formula; space group; case; functional; remark; result
gaseous Ir(PH3); -; name: (phosphine)iridium; PBE0-D3(BJ)//ωB97X-D3(BJ); "not checked against measurements; a ground state's spin is unsure"; "adiabatic electron affinity (EA_a) 0.68 eV; E(neutral) − E(anion) at the anion's equilibrium geometry 0.73 eV"
gas-phase release of a singly charged hydrogen cation from RhH(CO)⁺ to form Rh(CO); -; -; ωB97M-V//ωB97X-D3(BJ); "not checked against measurements; unsure, as CCSD(T) disagrees"; reaction energy for dissociation at 0 K 8.11 eV
gaseous OSiMe3; -; name: trimethylsiloxyl radical; r2SCAN-D4//ωB97X-D3(BJ); not checked against measurements; "vertical ionisation energy (VIE) 9.59 eV; IE_ad (rearranged cation structure) 6.14 eV; EA_vert 2.20 eV; E(neutral) − E(anion) at the anion's equilibrium geometry 3.12 eV"
Ru_3 cluster on the clean Ti-terminated TiN(111) surface; -; best structure from the search, no reaction with the substrate; r2SCAN+rVV10; "this method missed its lab check; the program warned about an electronic state; the slab's magnetism may be an artefact"; "binding energy per atom relative to isolated adatoms (positive = bound) 0.06 eV; energy cost of splitting off one atom as an isolated adatom 0.15 eV"
2H-WSe2; P63/mmc; interstitial Co; hybrid DFT (HSE06); -; "shortest Co–Se bond length, q = +1 2.29 angstrom; shortest Co–Se bond length, q = 0 2.26 angstrom"
gas-phase reaction TiCl3Br → TiCl3 + Br; -; -; ωB97M(2)//PBE0-D3(BJ); -; reaction enthalpy for bond cleavage at 298 K 316.0 kJ/mol
one K atom on free-standing graphene with a four-atom hole (one C and its three neighbours); -; at the transition state for passing through; r2SCAN+rVV10; the spin state depends on the k-mesh; "m_Hirshfeld(K) 0.01 μ_B; total magnetic moment 0.93 μ_B"
the gas-phase ligand exchange CoCl2 + BH3 → CoHCl + BH2Cl; -; -; CCSD(T)//ωB97X-D3(BJ); not checked against measurements; reaction enthalpy ΔHr (298 K) 59.3 kJ/mol
In-Ga-Zn oxide (amorphous, 3:1:1 metal atomic ratio); -; "In atom (neighbours O at 2.12, 2.15, 2.15, 2.17 and 2.34 Å; nearest metal In at 3.13 Å; 2.12 Å from the defect) with the most spin in its sphere at an O vacancy (charge +1; the missing O was bonded to 3 In and 1 Zn; nearest metals In at 2.1 Å, In at 2.3 Å, Zn at 2.6 Å, In at 2.7 Å and Zn at 2.9 Å)"; LAK on r2SCAN geometries; "a learned potential made the glass; it may ionize in a larger cell; this form is never the stable one in HSE06"; "s-projected atomic spin population (PAW sphere) 0.050 electrons; atomic p spin population (PAW sphere) 0.029 electrons; d spin density integrated over the atom's PAW sphere 0.006 electrons"
Pd_5 cluster on the clean W-terminated WC(0001) surface; -; best structure from the search, no reaction with the substrate; r2SCAN+rVV10; "this method missed its lab check; a larger cell may hold a lower, longer shape; this method wrongly makes the bulk metal magnetic"; energy per atom relative to the bulk metal -0.57 eV
Mg substituting for Al at the Σ5 (310)[001] symmetric tilt grain boundary in NiAl with the CsCl structure; -; one solute per 0.78 nm² of boundary area; DFT (r2SCAN); not checked against measurements; impurity segregation energy at the most favourable site with respect to a substitutional lattice site in bulk NiAl (negative = exothermic) -0.38 eV
tetragonal (P42/nmc) phase of ZrO₂ doped with Sc on 6.25% of cation sites, with 1.56% of the O sites vacant for charge compensation; -; polar-phase (001) in-plane lattice, ε∥ = +1%, this phase in its lowest-energy epitaxial orientation, single quasirandom Zr₃₀Sc₂O₆₃ supercell; r2SCAN+rVV10; this method missed its lab check; energy relative to the polar o-phase (Pca2_1) film 24.2 meV per formula unit
gas-phase dissociative electron attachment e⁻ + WO(OMe)2 → WO(OMe) + OCH3⁻; -; -; r2SCAN-D4//ωB97X-D3(BJ); not checked against measurements; 0 K thermochemical limit for the reaction 3.29 eV
N₂H₄(ads) → NH₂NH(ads) + H(ads) on Mo(110) at a (CH₃)₃CN precoverage of 1.7 nm⁻²; -; cell cross-section 1.75 nm^2; RPBE//rev-vdW-DF2; not checked against measurements; ΔEr (each adsorbed species calculated separately) -1.21 eV
cubic boron nitride; -; Sn_B, charge state +1; DFT (r2SCAN); -; distance of the tin atom from its nominal lattice position 0.00 angstrom
3C-carborundum; -; Cl_C, charge state +3, free-carrier scattering neglected, defect concentration 1 × 10²⁰ cm⁻³; PBEsol (partly with r2SCAN force constants) + T-matrix and Boltzmann transport; "the same calculation in r2SCAN missed its lab check on dopants that give free carriers; the defect's scattering is probably a little low; may not be converged in the phonon mesh; from a small supercell, whose images affect the defect strongly"; "phonon thermal conductivity kph at room temperature for a Casimir length of 20 nm 28.1 W m⁻¹ K⁻¹; phonon thermal conductivity kph at room temperature for a Casimir length of 100 nm 59.5 W m⁻¹ K⁻¹; phonon thermal conductivity kph at room temperature for a Casimir length of 1000 nm 110 W m⁻¹ K⁻¹"
HfO₂/SiO₂ bilayer on Si(110); -; Si dangling bond (backed by three Si, a centre of the Pb family) near the interface, 0.9 Å beneath the top (110) surface of Si in contact with SiO₂, interface 1; HISS; "one site in one model; the same calculation in HSE06 failed its lab check"; trap energy ET − EV for the +1/0 transition, referenced to the Si valence band 0.42 eV
gallium monoarsenide; -; Hᵢ, q = +1, no scattering by free electrons or holes; HSE06 (partly with r2SCAN force constants) + T-matrix and Boltzmann transport; "the same calculation in r2SCAN missed its lab check on dopants that give free carriers; the defect's scattering is probably a little low; from a small supercell, whose images affect the defect strongly; rough, as an atom is too loosely held to be harmonic"; "phononic thermal conductivity at room temperature with 1 × 10¹⁷ defects per cubic centimeter 46.1 W m⁻¹ K⁻¹; lattice thermal conductivity κL (300 K, 1e18 defects/cm³) 45.6 W m⁻¹ K⁻¹; lattice heat conductivity for 1 × 10¹⁹ defects per cubic centimeter at room temperature 41.5 W m⁻¹ K⁻¹; lattice thermal conductivity at room temperature for a defect concentration of 1 × 10²⁰ cm⁻³ 28.1 W m⁻¹ K⁻¹; lattice thermal conductivity κL (300 K, 1e21 defects/cm³) 11.9 W m⁻¹ K⁻¹"
wurtzite-structure AlN; -; (0001) film, -2% biaxial strain, homogeneous polarization switching via the h-BN-like structure; r2SCAN+rVV10; not checked against measurements; energy barrier for polarization reversal 609.6 meV per formula unit
reaction Cu(P(CH3)3)(Cp)* → Cu(Cp)* + P(CH3)3* on Al-terminated θ-CuAl2(001); -; -; harmonic transition-state theory on rev-vdW-DF2; this method missed its lab check on barriers; "log10 of the forward rate coefficient in s⁻¹ at 200 °C 8.8; log10 of the forward rate coefficient in s⁻¹ at 300 °C 9.5; log10 of the forward rate coefficient in s⁻¹ at 400 °C 9.9; log10 of the site-normalized backward rate constant in s⁻¹ at unit coverages, 300 °C 5.2; log10 γ at 300 °C, γ = reaction probability per gas-surface collision 0.0"
gas-phase reaction NbF4 → NbF3 + F; -; -; a collision-limit estimate on ωB97M(2)//PBE0-D3(BJ); "not checked against measurements; a ground state's spin is unsure"; "upper bound on log10(k∞/s⁻¹) at 200 °C -43.4; upper bound on log10(k∞/s⁻¹) at 300 °C -32.8; upper bound on log10(k∞/s⁻¹) at 400 °C -25.4"
monoclinic hafnium(IV) oxide; -; F_O, charge state -1, at the O site coordinated by 3 Hf at 2.04–2.14 Å; DFT (r2SCAN); -; "Hf QTAIM charge (single atom, 2.2 Å from the defect centre, lower-valued of 2 site types there) 2.30 e; partial charge q from Bader analysis of one Hf atom 2.2 Å away from the defect center, the higher in signed value of 2 types there 2.66 e; Bader atomic charge at a single Hf site (distance to defect centre: 2.3 Å) 2.63 e; O Bader charge averaged over 2 atoms located 2.5 Å from the center of the defect -1.33 e; O Bader charge averaged over 2 atoms located 2.7 Å from the center of the defect -1.30 e; O Bader charge averaged over 2 atoms located 2.8 Å from the center of the defect -1.30 e"
w-Al₀.₈₃Sc₀.₁₇N:Ga with Ga at 50% of cation sites; -; single-domain, fully relaxed Ga₂₄Al₁₆Sc₈N₄₈ supercell, one special quasi-random structure; hybrid DFT (HSE06); the same calculation in r2SCAN+rVV10 missed its lab check; "piezoelectric charge coefficient (d33) 6.7 pm/V; piezoelectric charge coefficient (d31) -2.8 pm/V; piezoelectric charge coefficient (d15) -3.1 pm/V; d33,f (clamped film, along c) 4.54 pm/V"
otherwise H-covered Si(110); -; band of the Si-H stretch of SiH bonded to three Si (2 modes per cell) at the reacting site before the step SiH2Cl2(g) → SiH2Cl* + Cl* (at two bonded surface atoms (bare Ge and bare Ge)), 1.3 nm² cell; DFT-PBEsol; -; intensity-weighted ⟨ν̃_harm⟩ 2078 cm^-1
niobium monoarsenide; #109; freestanding 0.59-nm-thick (001)-oriented thin film, 4-atomic-layer asymmetric slab, ordered O adsorption on the Nb-terminated top side at 8.3 × 10¹⁴ atoms/cm², 300 K, conduction along the low-conductance in-plane <100> axis; PBEsol + non-self-consistent spin-orbit coupling on rescaled r2SCAN geometries; not checked against measurements; "Sharvin conductance per unit width 3.01 G₀/nm; ballistic conductance per unit area 0.399 ×10¹⁵ S/m²; Sharvin conductance per unit area relative to the bulk value 8.59; (σ/τ)/(σ/τ)_bulk at equal constant τ 7.44"
In-Ga-Zn oxide (amorphous, 2:1:2 metal atomic ratio); -; "Zn atom (with a share of the trapped electrons; neighbours O at 1.96, 1.99 and 2.08 Å; nearest metal Zn at 2.46 Å; 2.44 Å from the defect) at interstitial H (charge -1; as a hydroxyl; nearest metals Ga at 2.4 Å, Zn at 2.4 Å, Zn at 2.6 Å, Zn at 2.7 Å and Zn at 2.9 Å)"; DFT (r2SCAN); "not checked against measurements; a learned potential made the glass; metals trap two of the electrons, and in HSE06 such forms are almost never as stable as charge +1; includes a lasting rearrangement of the glass; without the cell's charged background, about 0.2 eV higher per unit of positive charge; with the core hole its sign may differ"; "initial-state Zn 1s core-level binding energy shift relative to the Zn average in the defect-free film 0.90 eV; initial-state Zn 1s core-level binding energy shift relative to the same atom in the defect-free structure 0.39 eV"
In-Ga-Zn oxide (amorphous, 5:1:6 metal atomic ratio); -; "Zn atom (bonded to 4 O; 3.84 Å from the defect) at an O vacancy holding one H (charge +1; as H on metal; the missing O was bonded to 3 In; nearest metals In at 2.1 Å, In at 2.3 Å, In at 2.6 Å, In at 2.9 Å and In at 3.3 Å)"; LAK on r2SCAN geometries; "such values missed their lab check; a learned potential made the glass"; zinc-67 quadrupolar coupling C_Q 16.6 MHz
bond scission of adsorbed OC(O)CC(O)CFO that gives OC(O)CC(O)CO* and F* on copper (111); -; -; harmonic transition-state theory on RPBE//rev-vdW-DF2; a lower path, on which other bonds change too, may exist; "log10 of the forward rate coefficient in s⁻¹ at 200 °C -0.5; log10 of the forward rate coefficient in s⁻¹ at 300 °C 2.0; log10 of the forward rate coefficient in s⁻¹ at 400 °C 3.8; log10 of the site-normalized backward rate constant in s⁻¹ at unit coverages, 300 °C 6.9"
gas-phase reaction MoF4 + H2 → MoHF3 + HF; -; -; ωB97M-V//PBE0-D3(BJ); not checked against measurements; "ΔrH(298 K) 62.6 kJ/mol; G(products) − G(reactants) at 298 K and 1 bar 56 kJ/mol; G(products) − G(reactants) at 500 K and 1 bar 51 kJ/mol; G(products) − G(reactants) at 700 K and 1 bar 45 kJ/mol"
bare (0001)-oriented ruthenium surface; -; "surface Ru atom (bonded to H and 9 Ru, and to C of the adsorbate; 0.1 Å above the adsorbate-free surface's top heavy atom; one of 3 alike) beside reacted Mo(C6H6)2 (split into C12H10Mo (on Ru) and 2 × H (on Ru)), coverage 0.99 × 10¹⁴ cm⁻²"; r2SCAN on r2SCAN+rVV10 geometries; other products may be lower; "Bader effective charge of ruthenium in the ground state 0.17 e; Bader charge of Ru with the core hole (hole charge included) -0.15 e; range of initial-state Ru 3d5/2 core-level shifts among like atoms (max − min) 0.07 eV"
reaction SiH₃(NCO)(g) + e⁻ → SiH₃(g) + NCO⁺(g) + 2e⁻; -; -; ωB97M-V//ωB97X-D3(BJ); not checked against measurements; 0 K thermochemical limit for the reaction 16.65 eV
gas-phase reaction Ag(dmae) → Ag + dmae; -; dmae: 2-dimethylaminoethoxo; a collision-limit estimate on PBE0-D3(BJ); not checked against measurements; "upper bound on log10(k∞/s⁻¹) at 200 °C -3.5; upper bound on log10(k∞/s⁻¹) at 300 °C 0.1; upper bound on log10(k∞/s⁻¹) at 400 °C 2.6"